First-principles data

Formula, Space group, System, Theory, E_vac − E_CBM [eV]
(010) HgZn5Te6 surface, "Cm, No. 8", film thickness 6.5 Å, PBEsol+D3, 3.55